Calculated properties

Task: estimate the HSE06 result for ScTaO₄ [#14].
Answer: enthalpy of formation -3.32 eV atom⁻¹

Task: estimate the r²SCAN result for Sc₆MoO₁₂ [#148].
Answer: mass per unit volume 4.31 g/cm3, energy above the lowest-energy combination of other phases 9 meV atom⁻¹ and cohesive energy Ec 6.86 eV atom⁻¹

Task: estimate the the study of a defect (r2SCAN, against HSE06's band edges) result for a N interstitial defect (Nᵢ) in Ag₃Sn₂Ge₃P₆ [#217].
Answer: defect formation energy at mid-gap under the most favorable growth conditions 2.64 eV and ΔEf of the interstitial (EF at mid-gap, μ of the pure element) 1.61 eV

Q: What does r²SCAN give for Pr₃Ni₄Ga₄ [#71]?
A: The mass per unit volume is 7.40 g/cm3, the energy above the lowest-energy combination of other phases is 45 meV atom⁻¹ and the density of states at the Fermi energy is 0.79 per eV per atom.

Q: What does the study of doping limits (r2SCAN, against HSE06's band edges) give for Ba₃CaSn₂O₆ [#164]?
A: The p-type dopability limit above the valence band edge is 0.96 eV.

Q: What does r²SCAN give for CdGeN2 [Pna21]?
A: The Eb (hydrogenic donor) is 17.1 meV, the effective Bohr radius of a hydrogenic donor is 37.0 Å and the static relative permittivity εr screening a point charge is 11.4.

Task: estimate the r²SCAN result for Hf₃Mo₂N₃ [#139].
Answer: net spin moment 0.00 μB/atom

Task: estimate the r²SCAN result for the (0001) surface of Fe2Co3Al [P-3m1].
Answer: surface energy per unit area 2.85 J m⁻²

Q: What does r2SCAN+U give for Li24PbMn3Cl32 [I4/mmm]?
A: The mass per unit volume is 2.49 g/cm3 and the energy above the lowest-energy combination of other phases is 20 meV atom⁻¹.

Task: estimate the r2SCAN+rVV10, against HSE06's band edges result for a H interstitial defect (Hᵢ) in Er₂MgSe₄ spinel (remark: 4f levels left out).
Answer: ionization energy of the deepest defect level, measured from the nearer band edge 0.82 eV, donor ionisation energy (EC − ED) 0.82 eV and acceptor level position above Ev 1.37 eV

Task: estimate the r²SCAN result for Ca₂Ni₃Ga₅ [#72].
Answer: mass per unit volume 6.03 g/cm3, energy above the lowest-energy combination of other phases 34 meV atom⁻¹, cohesive energy Ec 3.72 eV atom⁻¹ and density of states at the Fermi energy 0.44 per eV per atom

Q: What does r²SCAN give for BaPt2Sn2 [C2/m]?
A: The cell volume per atom is 24.3 Å^3/atom.

Task: estimate the r²SCAN result for Ir₃₂In₁₅SiB₃₂ [#12].
Answer: net spin moment 0.00 μB/atom

Task: estimate the HSE06, as a correction to r2SCAN+rVV10 result for the (101) surface of CoC2N4H2 [Pnnm] (remark: the crystal distorts in a learned potential).
Answer: IP_HSE06 5.91 eV and E_vac − EC (HSE06) 2.66 eV

Task: estimate the r²SCAN result for Na₂Ba₂Te₂O₉ [#194].
Answer: enthalpy of formation -1.96 eV atom⁻¹

Q: What does r²SCAN give for beta-HfMo₂O₈?
A: The mass per unit volume is 5.83 g/cm3, the energy above the lowest-energy combination of other phases is -6 meV atom⁻¹ and the cohesive energy Ec is 6.22 eV atom⁻¹.

Task: estimate the r²SCAN result for NiAsO₃ [#1].
Answer: net spin moment 0.00 μB/atom

Task: estimate the r²SCAN result for Sr₃Sn₂O₇ [#63].
Answer: high-frequency dielectric constant ε∞ (r2SCAN) 3.76

Q: What does HSE06 give for zinc-blende CdSe [#216]?
A: The net spin moment is 0.00 μB/atom.

Q: What does HSE06 give for NaNbWO₆ [#74]?
A: The enthalpy of formation is -2.35 eV atom⁻¹.

Q: What does r²SCAN give for NaTaSiO₅ [#15]?
A: The net spin moment is 0.00 μB/atom.

Task: estimate the r2SCAN, at 300 K with vibrations result for MgZnSn₂O₆ [#146].
Answer: equilibrium volume at 300 K (r2SCAN + phonons) 11.48 Å^3/atom

Task: estimate the r²SCAN result for Ti₂PbC [#194].
Answer: enthalpy of formation -0.68 eV atom⁻¹

Task: estimate the r²SCAN result for a (010) slab of Pb₃Fe₂Te₂O₁₂ [#9].
Answer: surface energy per unit area 0.60 J m⁻²

Q: What does r²SCAN give for the (110) surface of Zr4CoAg [P4/mcc] (no spin)?
A: The surface energy per unit area is 1.42 J m⁻².

Q: What does r²SCAN give for an isolated Co impurity in ordered W₀.₇₅Mo₀.₂₅ [#225]?
A: The solution enthalpy ΔH_sol of cobalt is 0.93 eV, the ΔH_sol(Co) at saturation is 0.93 eV and the ΔV per Co atom is -3.8 Å3.

Q: What does r2SCAN+rVV10 give for Nb3Te4Se2 [C2/m]?
A: The K0 is 41 GPa.

Q: What does r²SCAN give for a (121) slab of orthorhombic YNiO₃?
A: The surface energy per unit area is 1.45 J m⁻².

Q: What does r2SCAN+rVV10 give for Sc3CuO [Pm-3m]?
A: The average surface energy of the equilibrium crystal shape is 1.468 J m⁻², the flatness of the Wulff polyhedron is 1, the crystal elongation from the Wulff construction is 1 and the nanoparticle formation energy (size 5 nm) is -1.208 eV atom⁻¹.

Task: estimate the G0W0@r2SCAN, with spin-orbit coupling where it matters, at 300 K result for ordered In₀.₅Ga₁.₅O₃ [#8] (start: r²SCAN, carriers: both).
Answer: n-type DOS effective mass md* at the G₀W₀ level 0.25 m_e and G0W0 hole density-of-states effective mass 5.35 m_e

Q: What does HSE06 give for SrCu3Se3 [R-3]?
A: The calculated E_gap is 0.00 eV.

Task: estimate the HSE06 result for Pt₃Bi₂S₂ [#199].
Answer: calculated E_gap 0.00 eV